Crystal	Symmetry	System	Functional	Relaxation volume Ω$_{rel}$ of an interstitial oxygen atom [Å^3]	Change in total magnetization of the cell upon insertion of one O atom [μB]
Cu$_3$AsTe$_4$	I$\bar{4}$2m	point defect O$_\text{i}$	r²SCAN+rVV10	8.7	0.00